We ran r2SCAN+U with the gap of HSE06, with independent particles on Ag₂CuO₄ [No. 2] and found that its film's extinction coefficient k at 365 nm is 1.45 and its film's refractive index n at 365 nm is 2.74.
We ran r2SCAN with the gap of HSE06, with independent particles on wolframite-type ScNbO₄ [No. 13] and found that its film's extinction coefficient k at 365 nm is 0.00 and its film's refractive index n at 365 nm is 2.33.
We ran r2SCAN, with independent particles on SrOs₃RhB₄ [No. 2] and found that its film's extinction coefficient k at 365 nm is 2.50 and its film's refractive index n at 365 nm is 3.27.
When LiCaTiTaO₆ [No. 4] is calculated with r2SCAN with the gap of HSE06, with independent particles, the film's extinction coefficient k at 365 nm is 0.00 and the film's refractive index n at 365 nm is 2.28.
We ran r2SCAN with the gap of HSE06, with independent particles on Sc₃Hf₄Ir₄Pt₃Sb₇ [No. 160] and found that its film's extinction coefficient k at 365 nm is 2.40 and its film's refractive index n at 365 nm is 4.15.
When Ba₃LaSb₃ [No. 161] is calculated with r2SCAN with the gap of HSE06, with independent particles, the film's extinction coefficient k at 365 nm is 1.51 and the film's refractive index n at 365 nm is 2.86.
When half-Heusler MgAgSb is calculated with r2SCAN with the gap of HSE06, with independent particles, the film's extinction coefficient k at 365 nm is 3.01 and the film's refractive index n at 365 nm is 4.11.
We ran r2SCAN+rVV10 with the gap of HSE06, with independent particles on Sc2GeSe4 [R-3m] and found that its film's extinction coefficient k at 365 nm is 2.54 and its film's refractive index n at 365 nm is 4.14.
We ran r2SCAN, with independent particles on SrZn₂Sb₂ [No. 164] and found that its film's extinction coefficient k at 365 nm is 2.96 and its film's refractive index n at 365 nm is 3.46.
When wurtzite GaSb is calculated with r2SCAN with the gap of HSE06, with independent particles, the film's extinction coefficient k at 365 nm is 2.71 and the film's refractive index n at 365 nm is 4.63.
We ran r2SCAN, with independent particles on Ti₄Ru₇As₆ [No. 229] and found that its film's extinction coefficient k at 365 nm is 3.24 and its film's refractive index n at 365 nm is 3.00.
We ran r2SCAN, with independent particles on Sc₅Sb₄Se [No. 87] and found that its film's extinction coefficient k at 365 nm is 2.21 and its film's refractive index n at 365 nm is 2.73.